Calculated properties

Nb on Si's site in 3C-SiC (F-43m) was studied in HSE, where its closest niobium–carbon distance, charge state +1 equals 2.01 Å and its Nb dopant offset from the lattice site at q = +1 equals 0.01 Å.